At the r²SCAN level, the Si DB (back-bond neighbors: 1 Ge, 1 O, 1 Si) near the SiO2/strained Si0.5Ge0.5(001) interface (in-plane lattice constant of Si) (0.7 Å into the Si0.5Ge0.5 from interface 2, total charge 0, reaction: Si-H + HF → Si-F + H2) (remark: one path at one site in one model; the products have a lower arrangement; only H's modes are counted; not checked against measurements) shows a forward-barrier shift from zero-point motion with hydrogen of -0.118 eV, a zero-point energy contribution to the forward reaction barrier for deuterium of -0.083 eV, a ZPE(transition state) − ZPE(final state) for hydrogen of -0.009 eV, a ZPVE correction to the reverse reaction barrier with D of -0.006 eV, a zero-point energy correction to the reaction energy, with hydrogen of -0.109 eV and a reaction ZPE change, products minus reactants, with D of -0.077 eV.
At the r²SCAN level, the •Ge≡Ge3 defect near the Al2O3/Ge(001) interface (0.7 Å into the Ge from interface 1, the upper (001) face of Ge against Al2O3, total charge 0, reaction: among the atoms of Ge-H + HF, a step that breaks Ge-F, Ge-H, Ge-O, Al-O, O-Al and O-H and forms Ge-O, Ge-O, Ge-F, Al-O, Al-O, Al-F and H-H) (remark: one path at one site in one model; a more direct path may be much lower; an end point may not be fully relaxed; may include a change elsewhere in the stack; more than one step, with one saddle converged; the path dips below its start; only H's modes are counted; not checked against measurements) shows a forward-barrier shift from zero-point motion with hydrogen of -0.081 eV, a zero-point energy contribution to the forward reaction barrier for deuterium of -0.057 eV, a ZPE(transition state) − ZPE(final state) for hydrogen of 0.028 eV, a ZPVE correction to the reverse reaction barrier with D of 0.020 eV, a zero-point energy correction to the reaction energy, with hydrogen of -0.109 eV and a reaction ZPE change, products minus reactants, with D of -0.077 eV.
According to r²SCAN, a near-interface Si dangling bond backed by three O, SiO2 on Si(110) (4.3 Å into the amorphous SiO2 from interface 2, total charge 0, reaction: Si-H + HF → Si-F + H2) (remark: one path at one site in one model; the reactants have a lower arrangement; only H's modes are counted; not checked against measurements) has a forward-barrier shift from zero-point motion with hydrogen of -0.128 eV, a zero-point energy contribution to the forward reaction barrier for deuterium of -0.091 eV, a ZPE(transition state) − ZPE(final state) for hydrogen of 0.037 eV, a ZPVE correction to the reverse reaction barrier with D of 0.026 eV, a zero-point energy correction to the reaction energy, with hydrogen of -0.166 eV and a reaction ZPE change, products minus reactants, with D of -0.117 eV.
At the r²SCAN level, a regular O atom near the interface of Al2O3 on As-terminated In0.5Ga0.5As(001) (1.0 Å into the amorphous Al2O3 from interface 1, the upper As-terminated (001) face of In0.5Ga0.5As against Al2O3, total charge +1, reaction: H in a bond of the channel → H on the interface's O) (remark: one path at one site in one model; only H's modes are counted; not checked against measurements) shows a forward-barrier shift from zero-point motion with hydrogen of -0.070 eV, a zero-point energy contribution to the forward reaction barrier for deuterium of -0.049 eV, a ZPE(transition state) − ZPE(final state) for hydrogen of -0.180 eV, a ZPVE correction to the reverse reaction barrier with D of -0.127 eV, a zero-point energy correction to the reaction energy, with hydrogen of 0.110 eV and a reaction ZPE change, products minus reactants, with D of 0.078 eV.
According to r²SCAN, an N vacancy near the interface of pseudomorphic Al0.25Ga0.75N on GaN(0001) (6.2 Å into the GaN from interface 2, the N face, (000-1), of GaN against Al0.25Ga0.75N, total charge +2, reaction: H in the N vacancy → the vacancy + H on a nearby anion) (remark: one path at one site in one model; the products have a lower arrangement; only H's modes are counted; not checked against measurements) has a forward-barrier shift from zero-point motion with hydrogen of 0.009 eV, a zero-point energy contribution to the forward reaction barrier for deuterium of 0.007 eV, a ZPE(transition state) − ZPE(final state) for hydrogen of -0.157 eV, a ZPVE correction to the reverse reaction barrier with D of -0.111 eV, a zero-point energy correction to the reaction energy, with hydrogen of 0.166 eV and a reaction ZPE change, products minus reactants, with D of 0.118 eV.
At the r²SCAN level, HfO2/Si(001) interface with a nearby oxygen vacancy (2.7 Å into the amorphous HfO2 from interface 1, the upper (001) face of Si against HfO2, total charge +2, reaction: H in the O vacancy + H on a nearby anion → the vacancy + H2) (remark: one path at one site in one model; only H's modes are counted; not checked against measurements) shows a forward-barrier shift from zero-point motion with hydrogen of -0.079 eV, a zero-point energy contribution to the forward reaction barrier for deuterium of -0.056 eV, a ZPE(transition state) − ZPE(final state) for hydrogen of -0.004 eV, a ZPVE correction to the reverse reaction barrier with D of -0.003 eV, a zero-point energy correction to the reaction energy, with hydrogen of -0.075 eV and a reaction ZPE change, products minus reactants, with D of -0.053 eV.
According to r²SCAN, an ordinary bond between two Ge atoms near the GeO2/Ge(001) boundary in model 2 (0.0 Å into the Ge from interface 1, total charge 0, reaction: Ge-Ge + HF → Ge-F + H-Ge) (remark: one path at one site in one model; may include a change elsewhere in the stack; the products have a lower arrangement; only H's modes are counted; not checked against measurements) has a forward-barrier shift from zero-point motion with hydrogen of -0.166 eV, a zero-point energy contribution to the forward reaction barrier for deuterium of -0.118 eV, a ZPE(transition state) − ZPE(final state) for hydrogen of -0.101 eV, a ZPVE correction to the reverse reaction barrier with D of -0.072 eV, a zero-point energy correction to the reaction energy, with hydrogen of -0.065 eV and a reaction ZPE change, products minus reactants, with D of -0.046 eV.
At the r²SCAN level, an O vacancy near the interface of SiO2 with the polar basal-plane faces of 4H-SiC, model 3 (1.9 Å into the amorphous SiO2 from interface 1, the Si face, (0001), of 4H-SiC against SiO2, total charge 0, reaction: Si-Si + H2 → Si-H + H-Si) (remark: one path at one site in one model; the reactants have a lower arrangement; only H's modes are counted; not checked against measurements) shows a forward-barrier shift from zero-point motion with hydrogen of 0.037 eV, a zero-point energy contribution to the forward reaction barrier for deuterium of 0.027 eV, a ZPE(transition state) − ZPE(final state) for hydrogen of -0.110 eV, a ZPVE correction to the reverse reaction barrier with D of -0.078 eV, a zero-point energy correction to the reaction energy, with hydrogen of 0.147 eV and a reaction ZPE change, products minus reactants, with D of 0.104 eV.
At the r²SCAN level, a Si dangling bond (backed by three C) near the interface of Al2O3 on 4H-SiC(0001) (0.9 Å into the 4H-SiC from interface 1, the Si face, (0001), of 4H-SiC against Al2O3, total charge +1, reaction: Si-H → bare Si + H in a nearby bond) (remark: one path at one site in one model; the end is hardly a minimum; only H's modes are counted; the same calculation in HSE06 missed its lab check) shows a forward-barrier shift from zero-point motion with hydrogen of 0.012 eV, a zero-point energy contribution to the forward reaction barrier for deuterium of 0.008 eV, a ZPE(transition state) − ZPE(final state) for hydrogen of -0.034 eV, a ZPVE correction to the reverse reaction barrier with D of -0.024 eV, a zero-point energy correction to the reaction energy, with hydrogen of 0.046 eV and a reaction ZPE change, products minus reactants, with D of 0.032 eV.